Within PBE0-D3(BJ)//ωB97X-D3(BJ), the abstraction ScCl₃(g) + SiH₃(g) → ScCl₂(g) + SiH₃Cl(g) (remark: the same calculation in ωB97M-V missed its lab check on transition metals' reaction enthalpies) is found to have a ΔHr(T = 298 K) of 51.1 kJ mol⁻¹.
Within r²SCAN+rVV10//PBE0-D3(BJ), the gas-phase reaction cyclo[C(CH3)CH2CH2CH2CH2CH] → cyclo[C(CH3)CHCH2CH2CH2CH] + H (remark: not checked against measurements) is found to have a ΔHr(T = 298 K) of 329.0 kJ mol⁻¹.
Within PW6B95-D3(BJ)//ωB97X-D3(BJ), the gas-phase reaction HfCpCl3 + Si(NH2)3 → HfCpCl2 + SiCl(NH2)3 (second reactant: a molecular model of a K centre, which is a threefold Si with an unpaired electron; surface modeled: silicon nitride) (remark: not checked against measurements; strong spin-orbit coupling is left out) is found to have a ΔHr(T = 298 K) of -7.8 kJ mol⁻¹.
Within PBE0-D3(BJ), the gas-phase reaction SiCl3OC(CH3)(CHC(CH3)(O)) → CH3CCC(CH3)O + SiCl3OH (remark: not checked against measurements) is found to have a ΔHr(T = 298 K) of 159.5 kJ mol⁻¹ and a reaction entropy ΔS at T = 298 K and p = 1 bar of 223 J/(mol K).
the abstraction RhCl(CO)₂(g) + SiCl₃(g) → Rh(CO)₂(g) + SiCl₄(g) was studied in r²SCAN-D4//ωB97X-D3(BJ) (remark: the same calculation in ωB97M-V missed its lab check on transition metals' reaction enthalpies), where its ΔHr(T = 298 K) equals -46.4 kJ mol⁻¹.
the gas-phase reaction Hf(NHEt)(NMe2)3 → HfH(NMe2)3 + HN=CHMe was studied in r²SCAN-D4//PBE0-D3(BJ) (remark: not checked against measurements), where its 298 K reaction enthalpy equals 183.4 kJ mol⁻¹.
Within r²SCAN-D4//ωB97X-D3(BJ), the gas-phase reaction WCl5 + Si(OH)(OSiH3)3 → W(OH)Cl4 + SiCl(OSiH3)3 (second reactant: a molecular model of a lone silanol; surface modeled: silica) (remark: not checked against measurements; strong spin-orbit coupling is left out) is found to have a ΔHr(T = 298 K) of -0.5 kJ mol⁻¹.
the gas-phase reaction WO(OiPr)4 → W(O)H(OiPr)3 + Me2CO was studied in ωB97M-V//PBE0-D3(BJ) (remark: not checked against measurements), where its 298 K reaction enthalpy equals 147.3 kJ mol⁻¹, its reaction free energy at 298 K and 1 bar equals 88 kJ mol⁻¹, its reaction free energy at 500 K and 1 bar equals 46 kJ mol⁻¹ and its reaction free energy at 700 K and 1 bar equals 5 kJ mol⁻¹.
Within PW6B95-D3(BJ)//ωB97X-D3(BJ), the formation of SiHCl₂ and H₂ from SiH₂Cl₂ and a free H atom via gas-phase abstraction is found to have a ΔHr(T = 298 K) of -55.7 kJ mol⁻¹.
Within CCSD(T)//PBE0-D3(BJ), the gas-phase reaction SiH3OCH(CH2N(CH3)2)(CH3) → CH3N(CH3)CH2C(CH3)O + SiH4 (remark: not checked against measurements) is found to have a ΔHr(T = 298 K) of 148.2 kJ mol⁻¹.
Within ωB97M-V//PBE0-D3(BJ), the gas-phase reaction Sn(OiPr)2 → SnH(OiPr) + Me2CO (remark: not checked against measurements) is found to have a 298 K reaction enthalpy of 136.2 kJ mol⁻¹, a reaction free energy at 298 K and 1 bar of 83 kJ mol⁻¹, a reaction free energy at 500 K and 1 bar of 44 kJ mol⁻¹ and a reaction free energy at 700 K and 1 bar of 5 kJ mol⁻¹.
the gas-phase reaction Ti(iPr)(OMe)3 → TiH(OMe)3 + propene was studied in CCSD(T)//PBE0-D3(BJ) (remark: not checked against measurements), where its 298 K reaction enthalpy equals 114.8 kJ mol⁻¹.
Within PBE0-D3(BJ), the gas-phase reaction CH3N(CH3)CHCH2 → HN(CH3)2 + C2H2 (remark: not checked against measurements) is found to have a ΔHr(T = 298 K) of 191.4 kJ mol⁻¹ and a reaction entropy ΔS at T = 298 K and p = 1 bar of 146 J/(mol K).
the metathesis reaction TaF₅ + SiH₂Cl₂ → TaClF₄ + SiH₂ClF in the gas phase was studied in r²SCAN-D4//ωB97X-D3(BJ) (remark: not checked against measurements), where its ΔHr(T = 298 K) equals -13.8 kJ mol⁻¹.
Within CCSD(T)//ωB97X-D3(BJ), the gas-phase ligand exchange NbBr5 + BH3 → NbHBr4 + BH2Br (remark: not checked against measurements) is found to have a ΔHr(T = 298 K) of 7.3 kJ mol⁻¹.
Within ωB97M-V//PBE0-D3(BJ), the gas-phase reaction Si(NMe2)3(OiPr) → SiH(NMe2)3 + Me2CO (remark: not checked against measurements) is found to have a 298 K reaction enthalpy of 173.0 kJ mol⁻¹, a reaction free energy at 298 K and 1 bar of 115 kJ mol⁻¹, a reaction free energy at 500 K and 1 bar of 75 kJ mol⁻¹ and a reaction free energy at 700 K and 1 bar of 36 kJ mol⁻¹.